1. m-HfO2(-111) fluorinated to 18.3 F per nm², reaction Hf* + 4 F* + 4 C2H6(g) → Hf vacancy + Hf(C2H5)4(g) + 4 HF(g) at a top Hf atom (originally bonded to 6 F; already out on the surface, 6.3 Å from its lattice site), rebuilt surface geometry, in-plane cell area 1.31 nm²: ωB97M-V//r2SCAN+rVV10 (remark: r2SCAN+rVV10 missed its lab check on which materials etch; the surface has many rebuilt forms, and lower ones may exist; the surface is metastable, as it has a lower form) energy of the overall reaction per atom removed 12.54 eV
2. GaF3(01-12) surface at a six-coordinate site, reaction Ga* + 3 F* + TMEDA(g) → Ga vacancy + GaF3(TMEDA)(g) (TMEDA = tetramethylethylenediamine) at a top Ga atom (originally bonded to 6 F), 2.01 nm² surface cell: RPBE//r2SCAN+rVV10 (remark: not checked against measurements) energy of the overall reaction per atom removed 0.77 eV